With r²SCAN+rVV10, we obtain for a free-standing (011) film of 8 cation layers cut from monoclinic (P21/c) ZrO2 (with 3 H2O taken up on each face per 38 Å² cell) (remark: this method missed its lab check) a surface energy σ (mean of both faces, relative to the crystal and free H2O at 0 K) of -0.19 J/m^2 and an integral adsorption energy per H2O, starting from the uncovered film (negative for exothermic uptake) of -1.573 eV.
With CCSD(T)//ωB97X-D3(BJ), we obtain for the gas-phase electron-impact dissociative ionization e + TaCl3(OH) → TaCl2(OH)⁺ + Cl + 2e (remark: not checked against measurements) a reaction threshold energy from thermochemistry at 0 K of 11.37 eV.
Calculations on the reaction Hf(NMe2)4 → C8H23HfN4* + H* (by C-H scission; Hf(NMe2)4 = tetrakis(dimethylamido)hafnium) at a full inhibitor layer of trimethoxy(propyl)silane (bound by Si(nPr)(OMe)3 → SiC6H15O3* + ½ H2; 1.9 per nm²) on bare Ru(0001) (1.57 nm² cell) with rev-vdW-DF2//r²SCAN+rVV10 (remark: not checked against measurements) yield an E_TS relative to the separated reactants of 0.87 eV, an E_a from the adsorbed state of 1.52 eV, a transition-state destabilization by the inhibitor (positive if raised), inhibited minus uninhibited surface at their respective best sites of 3.71 eV and a ΔE_rxn (separated reactants → adsorbed products) of 0.23 eV.
Calculations on Ti at the coincidence interface of Cu(111) with O-terminated α-quartz SiO2(0001) (substituting on the most compressed Cu site, one solute atom per 0.66 nm², matched at 4:1 surface cells, rotated by 0°, SiO2 strained by 2.8% and 2.8%) with DFT-r2SCAN (remark: not checked against measurements; an idealized interface, with no sites tried inside the SiO2) yield an E_seg vs. substitutional solute in bulk Cu (E_seg < 0: segregation favored) of -0.20 eV.